When Cs2 Pd3 Se6 Sn1 [R-3m, #166] (temperature: 300, bands: hse06, carriers: holes, doping: 19) is calculated with phonons at Γ and the response to a field (r2SCAN+rVV10), the static relative permittivity supplied to AMSET is 11.2 and the effective polar optical phonon energy is 13 meV.
When ScSiTe3 [R-3] (temperature: 600, bands: hse06, carriers: electrons, doping: 19) is calculated with phonons at Γ and the response to a field (r2SCAN+rVV10), the static relative permittivity supplied to AMSET is 12.8 and the effective polar optical phonon energy is 30 meV.
We ran phonons at Γ and the response to a field (r2SCAN) on orthorhombic RuTe2 (temperature: 600, bands: hse06, carriers: electrons, doping: 19) and found that its static relative permittivity supplied to AMSET is 24.0 and its effective polar optical phonon energy is 29 meV.
When In4 S3 [Pnnm, #58] (temperature: 300, bands: hse06, carriers: electrons, doping: 19) is calculated with phonons at Γ and the response to a field (r2SCAN), the static relative permittivity supplied to AMSET is 24.0 and the effective polar optical phonon energy is 19 meV.
When Ba3 Bi1 N1 [R-3m, #166] (temperature: 600, bands: hse06, carriers: holes, doping: 19) is calculated with phonons at Γ and the response to a field (r2SCAN+rVV10), the static relative permittivity supplied to AMSET is 37.8 and the effective polar optical phonon energy is 23 meV.
When AgCuSiTe3 [Cc] (temperature: 600, bands: hse06, carriers: electrons, doping: 19) is calculated with phonons at Γ and the response to a field (r2SCAN), the static relative permittivity supplied to AMSET is 13.0 and the effective polar optical phonon energy is 24 meV.
We ran phonons at Γ and the response to a field (r2SCAN) on La3Au3BiSb3 [R3c] (temperature: 900, bands: hse06, carriers: holes, doping: 19) and found that its static relative permittivity supplied to AMSET is 30.3 and its effective polar optical phonon energy is 13 meV.
When ordered Mg0.75Hg0.25Se [P-43m, #215] is calculated with phonons at Γ and the response to a field (r2SCAN+rVV10), the static relative permittivity supplied to AMSET is 9.2 and the effective polar optical phonon energy is 21 meV.
When sulvanite-type Cu3VTe4 (temperature: 300, carriers: electrons, doping: 19) is calculated with phonons at Γ and the response to a field (r2SCAN+rVV10), the static relative permittivity supplied to AMSET is 11.4 and the effective polar optical phonon energy is 13 meV.
When I1 Sb1 Te2 Zn4 [I-42m, #121] (temperature: 900, bands: hse06, carriers: electrons, doping: 19) is calculated with phonons at Γ and the response to a field (r2SCAN), the static relative permittivity supplied to AMSET is 11.6 and the effective polar optical phonon energy is 17 meV.
We ran phonons at Γ and the response to a field (r2SCAN+rVV10) on Sb2 Te3 [P-3m1, #164] (temperature: 300, bands: hse06, carriers: holes, doping: 19) and found that its static relative permittivity supplied to AMSET is 97.1 and its effective polar optical phonon energy is 18 meV.
We ran phonons at Γ and the response to a field (r2SCAN) on Lu2 Mo4 O15 [P2_1/c, #14] and found that its static relative permittivity supplied to AMSET is 8.8 and its effective polar optical phonon energy is 48 meV.
When Cu4 Mg1 Nb2 Te8 [P-4m2, #115] is calculated with phonons at Γ and the response to a field (r2SCAN), the static relative permittivity supplied to AMSET is 9.4 and the effective polar optical phonon energy is 24 meV.
We ran phonons at Γ and the response to a field (r2SCAN) on Cu1 S3 Tl1 Zr1 [Cmcm, #63] (temperature: 900, bands: hse06, carriers: electrons, doping: 19) and found that its static relative permittivity supplied to AMSET is 41.6 and its effective polar optical phonon energy is 25 meV.
We ran phonons at Γ and the response to a field (r2SCAN) on Hf1 Os2 Si1 [Fm-3m, #225] (temperature: 900, bands: hse06, carriers: holes, doping: 19) and found that its static relative permittivity supplied to AMSET is 49.8 and its effective polar optical phonon energy is 37 meV.
When CdAlSbTe [R3m] is calculated with phonons at Γ and the response to a field (r2SCAN+rVV10), the static relative permittivity supplied to AMSET is 11.2 and the effective polar optical phonon energy is 23 meV.
When S2 Sc2 Se3 Te2 Y2 [P-1, #2] (temperature: 600, bands: hse06, carriers: holes, doping: 19) is calculated with phonons at Γ and the response to a field (r2SCAN), the static relative permittivity supplied to AMSET is 44.2 and the effective polar optical phonon energy is 31 meV.
We ran phonons at Γ and the response to a field (r2SCAN+rVV10) on Nb1 Se3 Tl1 [P2_1/c, #14] (temperature: 600, bands: hse06, carriers: electrons, doping: 19) and found that its static relative permittivity supplied to AMSET is 39.3 and its effective polar optical phonon energy is 13 meV.
When Ag2HgSiTe4 [Pmn21] is calculated with phonons at Γ and the response to a field (r2SCAN), the static relative permittivity supplied to AMSET is 15.5 and the effective polar optical phonon energy is 9 meV.
We ran phonons at Γ and the response to a field (r2SCAN+rVV10) on Ag1 Bi1 Na2 [Cmcm, #63] (temperature: 600, bands: hse06, carriers: electrons, doping: 19) and found that its static relative permittivity supplied to AMSET is 18.5 and its effective polar optical phonon energy is 18 meV.
When Ag1 B2 Cu1 Se4 [I-4, #82] (temperature: 900, bands: hse06, carriers: holes, doping: 19) is calculated with phonons at Γ and the response to a field (r2SCAN), the static relative permittivity supplied to AMSET is 10.2 and the effective polar optical phonon energy is 32 meV.
When As2 Hg1 Sr2 [Cmc2_1, #36] is calculated with phonons at Γ and the response to a field (r2SCAN+rVV10), the static relative permittivity supplied to AMSET is 19.4 and the effective polar optical phonon energy is 20 meV.
When Cs1 Cu3 S2 [P-3m1, #164] (temperature: 900, bands: hse06, carriers: holes, doping: 19) is calculated with phonons at Γ and the response to a field (r2SCAN), the static relative permittivity supplied to AMSET is 6.5 and the effective polar optical phonon energy is 12 meV.
When Sb2 Se2 Te1 [R3m, #160] (temperature: 600, bands: hse06, carriers: electrons, doping: 19) is calculated with phonons at Γ and the response to a field (r2SCAN+rVV10), the static relative permittivity supplied to AMSET is 127.1 and the effective polar optical phonon energy is 20 meV.
When Ag2 Cu1 Ta1 Te4 [P-42m, #111] (temperature: 600, bands: hse06, carriers: electrons, doping: 19) is calculated with phonons at Γ and the response to a field (r2SCAN), the static relative permittivity supplied to AMSET is 7.5 and the effective polar optical phonon energy is 13 meV.
When As1 Ir1 Sb1 [P2_1/c, #14] (temperature: 600, bands: hse06, carriers: holes, doping: 19) is calculated with phonons at Γ and the response to a field (r2SCAN+rVV10), the static relative permittivity supplied to AMSET is 26.1 and the effective polar optical phonon energy is 27 meV.
When Bi1 Cs2 O6 V1 [Pnma, #62] (temperature: 900, bands: hse06, carriers: electrons, doping: 19) is calculated with phonons at Γ and the response to a field (r2SCAN), the static relative permittivity supplied to AMSET is 8.6 and the effective polar optical phonon energy is 26 meV.
When Ba2LaAg5Se6 [C2/m] is calculated with phonons at Γ and the response to a field (r2SCAN+rVV10), the static relative permittivity supplied to AMSET is 14.0 and the effective polar optical phonon energy is 19 meV.
We ran phonons at Γ and the response to a field (r2SCAN+rVV10) on Ba3 Bi4 [Fdd2, #43] (temperature: 300, bands: hse06, carriers: holes, doping: 19) and found that its static relative permittivity supplied to AMSET is 21.1 and its effective polar optical phonon energy is 11 meV.
When In1 S1 Se1 Tl1 [R3m, #160] (temperature: 300, bands: hse06, carriers: electrons, doping: 19) is calculated with phonons at Γ and the response to a field (r2SCAN+rVV10), the static relative permittivity supplied to AMSET is 34.8 and the effective polar optical phonon energy is 22 meV.
We ran phonons at Γ and the response to a field (r2SCAN+U) on Au4 O5 W1 [I-4, #82] (temperature: 600, bands: hse06, carriers: holes, doping: 19) and found that its static relative permittivity supplied to AMSET is 5.9 and its effective polar optical phonon energy is 59 meV.
When Cs1 Cu2 Nb1 Te4 [C2, #5] (temperature: 300, bands: hse06, carriers: electrons, doping: 19) is calculated with phonons at Γ and the response to a field (r2SCAN+rVV10), the static relative permittivity supplied to AMSET is 9.0 and the effective polar optical phonon energy is 9 meV.